tetragonal NpSe₂ [P4/nmm, tetragonal]
functional: DFT (LDA)
calculated band gap: 0.00 eV

orthorhombic AgPSe [Pnma, orthorhombic], +0.8% (001) biaxial strain
functional: DFT-PBEsol
density of states within about 0.4 eV of the Fermi level: 0.174 states/eV per atom
energy relative to the unstrained cell: 0.550 meV/atom
mean in-plane stress, positive in tension: 0.529 GPa